According to B3LYP-D4/C-PCM, the third saddle point along the reaction coordinate for Si–Ge cleavage by OH⁻ in water (SiGe modeled as a SiH2(GeH3)-GeH3 cluster) (no further explicit waters, etchant at 1 mol/L, associative path; at this point: H transfer) has an internuclear distance of the scissile Si–Ge bond to the leaving group of 4.094 Å and an imaginary frequency magnitude of 1333 cm-1. At the B3LYP-D4/C-PCM level, the second transition state (TS2) on the pathway in which OH⁻ attacks Si(OH)2F-GeH3 (a cluster representing SiGe) in water and breaks its Si–Ge bond (3 further explicit waters, etchant at 1 mol/L, associative path; at this point: Si-Ge breaks) shows an internuclear distance of the scissile Si–Ge bond to the leaving group of 2.963 Å and an imaginary frequency magnitude of 108 cm-1. At the B3LYP-D4/C-PCM level, the second transition state of attack by aqueous HF with H3O⁺ on the SiGe model cluster SiH2(OH)-GeH3 (Si–Ge cleavage pathway) (3 further explicit waters, etchant at 1 mol/L, its parts already together, associative path; at this point: Si-Ge breaks and 2 H transfers) shows an internuclear distance of the scissile Si–Ge bond to the leaving group of 3.151 Å and an imaginary frequency magnitude of 56 cm-1. At the B3LYP-D4/C-PCM level, the second transition state in the aqueous cleavage of the Si-Ge bond of SiF3-Ge(SiH3)3 (a cluster model of SiGe) by OH⁻ (3 further explicit waters, etchant at 1 mol/L, associative path; at this point: Si-Ge breaks) shows an internuclear distance of the scissile Si–Ge bond to the leaving group of 3.230 Å and an imaginary frequency magnitude of 56 cm-1. According to B3LYP-D4/C-PCM, the second intermediate of the SiF3–Ge(SiH3)3 cluster (modelling SiGe) during hydrolytic cleavage of its Si–Ge bond in water (3 further explicit waters, in pure water, associative path; at this point: with the bond broken and a new group on the center) has an internuclear distance of the scissile Si–Ge bond to the leaving group of 4.360 Å, a d(Si–O) of the new bond of 1.586 Å and an angle between the newly bound group and the leaving group at the reaction center of 72 °. According to B3LYP-D4/C-PCM, the second intermediate along the reaction coordinate for Si–Ge cleavage by HF2⁻ in water (SiGe modeled as a SiF3-Ge(SiH3)3 cluster) (3 further explicit waters, etchant at 1 mol/L, associative path; at this point: adduct) has an internuclear distance of the scissile Si–Ge bond to the leaving group of 2.477 Å. At the B3LYP-D4/C-PCM level, the second transition state in the aqueous cleavage of the Si-Ge bond of Si(OH)3-Ge(GeH3)3 (a cluster model of SiGe) by water (3 further explicit waters, in pure water, associative path; at this point: Si-Ge breaks) shows an internuclear distance of the scissile Si–Ge bond to the leaving group of 3.026 Å and an imaginary frequency magnitude of 75 cm-1.